Computed values

Within r²SCAN+U, orthorhombic Pt3MnO6 in Cmmm, #65 is found to have a Mn phonon band center of 167 1/cm, a Pt phonon band center of 190 1/cm and an O phonon band center of 520 1/cm. orthorhombic AlFeZnO4 in Imma, #74 was studied in r²SCAN+U, where its Zn phonon band center equals 192 1/cm, its Fe phonon band center equals 265 1/cm, its Al phonon band center equals 404 1/cm and its O phonon band center equals 484 1/cm. Within r²SCAN+rVV10, tetragonal C16H6O10Ti2 in I4_122, #98 is found to have a Ti phonon band center of 323 1/cm, a H phonon band center of 1662 1/cm, a C phonon band center of 908 1/cm and an O phonon band center of 502 1/cm. Within r²SCAN, SrZr3O4F6 in Fm-3m is found to have a Sr phonon band center of 110 1/cm, a Zr phonon band center of 245 1/cm, an O phonon band center of 482 1/cm and a F phonon band center of 297 1/cm. Within r²SCAN+rVV10, Rb4HgBi2 in R-3m is found to have a Rb phonon band center of 59 1/cm, a Hg phonon band center of 63 1/cm and a Bi phonon band center of 59 1/cm. monoclinic AlLiB2O5 in C2/c, #15 was studied in r²SCAN, where its Li phonon band center equals 364 1/cm, its Al phonon band center equals 483 1/cm, its B phonon band center equals 918 1/cm and its O phonon band center equals 536 1/cm. Within r²SCAN, CaAgP in P-62m is found to have a Ca phonon band center of 187 1/cm, an Ag phonon band center of 83 1/cm and a P phonon band center of 228 1/cm. orthorhombic ordered Mg0.75Cd0.25O in Cmmm, #65 was studied in r²SCAN, where its Mg phonon band center equals 310 1/cm, its Cd phonon band center equals 157 1/cm and its O phonon band center equals 403 1/cm. InAl3(BO3)4 in R32 was studied in r²SCAN, where its In phonon band center equals 143 1/cm, its Al phonon band center equals 427 1/cm, its B phonon band center equals 918 1/cm and its O phonon band center equals 557 1/cm. orthorhombic MgBaF4 in Cmc2_1, #36 was studied in r²SCAN, where its Ba phonon band center equals 101 1/cm, its Mg phonon band center equals 350 1/cm and its F phonon band center equals 266 1/cm. Within r²SCAN, tetragonal Ga3Fe in P4_2/mnm, #136 is found to have a Fe phonon band center of 272 1/cm and a Ga phonon band center of 159 1/cm. hexagonal Ta3Se4 in P6_3/m, #176 was studied in r²SCAN, where its Ta phonon band center equals 134 1/cm and its Se phonon band center equals 181 1/cm.